optB86b-vdW on r2SCAN geometries run on ScAl in Pm-3m, dissolved Na, rich limits set by the pure elements or spontaneous vacancies, ignoring other compounds (remark: the same calculation in r2SCAN missed its lab check; this route is in doubt) finished: equilibrium activation energy of diffusion by Sc vacancies, from its most stable site (Sc-rich) = 3.38 eV, equilibrium activation energy of diffusion by Al vacancies, from its most stable site (Sc-rich) = 3.15 eV, equilibrium activation energy of diffusion by Sc vacancies, from its most stable site (Al-rich) = 1.82 eV, equilibrium activation energy of diffusion by Al vacancies, from its most stable site (Al-rich) = 5.40 eV